DFT results

Crystal	Space group	System	Theory	Result
C10H12O3	P-1	-	r2SCAN+rVV10	mh at 8° to [100] 3.5 m_0; effective mass of holes at 22° to the ac-plane normal 12 m_0; hole effective mass mh* at 5° from the (001) normal 18 m_0
Mn2CrGa	P4/mmm	-	r2SCAN meta-GGA	λ_dip (reflectance) 460 nm; dip reflectance 42 %
B20 PtAl	-	-	r2SCAN meta-GGA	elastic stiffness constant C11 323 GPa; elastic stiffness constant C12 145 GPa; elastic stiffness constant C44 80.0 GPa
Li2HgO2	I4/mmm	-	HSE06 hybrid DFT	computed bandgap energy 2.2 eV
BiSc2TaO8	Cmmm	-	r2SCAN meta-GGA	magnitude of CQ(Sc) 12.7 MHz; highest Sc NQR frequency 2.73 MHz; electric field gradient (EFG) Vzz at tantalum nuclei 24.7 ×10²¹ V/m²; electric field gradient asymmetry η at the tantalum nucleus 0.56; magnitude of CQ(Ta) 1892 MHz; highest Ta NQR frequency 392 MHz
BaZnP2O7 (barium zinc pyrophosphate)	P-1	-	GW (G₀W₀@r2SCAN)	computed bandgap energy 7.9 eV
β-Rh2As	-	-	r2SCAN meta-GGA	average net Bader charge per Rh atom -0.09 e; average net Bader charge per As atom 0.17 e
La4Pt2Ag5	P2/m	-	r2SCAN meta-GGA	average atomic basin volume of lanthanum from Bader analysis 22.8 Å^3; average atomic basin volume of platinum from Bader analysis 25.5 Å^3; average atomic basin volume of silver from Bader analysis 26.8 Å^3
K2LiLuCl6	Fm-3m	-	r2SCAN+rVV10	formation energy from the elements -2.4 eV/atom
CeCd2I8	C2/m	-	r2SCAN+rVV10	5d orbital population per Ce atom (occupied states) 2.1; 4f orbital population per Ce atom (occupied states) 1.1; occupied Ce 4f band center relative to the valence band maximum -1.07 eV; 4d orbital population per Cd atom (occupied states) 10; occupied Cd 4d band center relative to the valence band maximum -8.07 eV; 5p orbital population per I atom (occupied states) 5.3
InSn2	C2/m	119Sn Mössbauer spectrum	r2SCAN meta-GGA	Sn isomer shift δ (vs. CaSnO3 or SnO2) 2.90 mm/s; nuclear quadrupole splitting of Sn 0.23 mm/s; electric field gradient (EFG) Vzz at tin nuclei -2.48 ×10²¹ V/m²; electric field gradient asymmetry η at the tin nucleus 0.94
BaMgCr2O8	P-3m1	-	r2SCAN shifted to the HSE06 gap	absorption threshold for vertical transitions at α = 1 μm⁻¹ 4.15 eV; computed absorption edge offset above Eg 0.16 eV; absorption threshold for vertical transitions at α = 10 μm⁻¹ 4.26 eV; α_dir(589 nm) 0.00 per μm; theoretical maximum power conversion efficiency of a 0.5 μm thick solar cell from direct absorption 0.0 %
Sr3ZnO4	Cmmm	-	r2SCAN meta-GGA	average electron effective mass 0.35 m_0
Ca2Pt3Cu	P63/mmc	-	r2SCAN meta-GGA	real relative permittivity (n² − k²) at 633 nm -1.3; optical dielectric constant (imaginary part, 633 nm) 19
melilite-type Ca2MgGe2O7	-	-	r2SCAN meta-GGA	bandgap pressure coefficient αP 34.6 meV/GPa; computed dE_g/d ln V -2.98 eV; computed dE_g^dir/d ln V -1.98 eV; hydrostatic bulk modulus 86.3 GPa
Y3Mg	Immm	-	r2SCAN meta-GGA	4d orbital population per Y atom (occupied states) 2.2; EF-referenced center of mass of the occupied Y 4d partial DOS -0.89 eV